Computed values

When a Cl atom (in Cl3Zr; bonded to Zr; accepting an H bond from O; one of 3 alike) of the adsorbed product of the step O-H* + ZrCl4 → O-ZrCl3* + HCl on wurtzite ZnO(10-10) hydroxylated to 3.0 terminal and 3.0 bridging OH plus 3.0 adsorbed H2O per nm² (coverage 0.75 per nm²) is calculated with r2SCAN ΔSCF on r2SCAN+rVV10 geometries (remark: not checked against measurements; the product may have lower forms), the Cl 2p3/2 core-electron binding energy shift (ΔCEBE) relative to Cl bound to Zr in an isolated ZrCl4 molecule is -2.98 eV, the initial-state contribution to the Cl 2p3/2 core-level shift relative to Cl bonded to Zr in gas-phase ZrCl4 is -1.84 eV and the electronic relaxation part of the chlorine 2p3/2 XPS shift, referenced to Cl attached to Zr in ZrCl4 vapour is -1.14 eV.
When a pair made of N-site C and Al-site Ge in w-AlN (charge +1, spin 1/2, about Cs symmetry, nucleus: Al with 3 N at 1.86 to 1.88 Å and 1 C at 2.10 Å, 2.1 Å from the atom with the most spin) is calculated with DD-PBE0 on HSE06 geometries, the ²⁷Al quadrupolar coupling constant is 14.1 MHz and the net spin within the atom's Voronoi cell is 0.075 electrons.
We ran HSE06 on interstitial Fe in alpha-Al2O3 (space group R-3c) (in its lowest form at each charge) (remark: not checked against measurements) and found that its charge-state +1 relaxation volume, Fermi level pinned to the valence band edge is 11.7 Å3 and its relaxation volume in charge state +1 with the Fermi level at the conduction band minimum is 19.9 Å3.
We ran rev-vdW-DF2 on the band of the Si-O stretch of OH bonded to Si (mixed with the motion of the slab's own bonds; the higher in wavenumber of 2 such; 2 modes per cell) at the reacting site after the step O-H* + SiMe3(NC4H8) → O-SiMe2(NC4H8)* + CH4 on α-cristobalite SiO2(101) with 4.9 single silanols per nm² (1.6 nm² cell) (remark: not checked against measurements; the product may have lower forms) and found that its absolute IR intensity A per cell (E-field perpendicular to the surface) is 27 km/mol.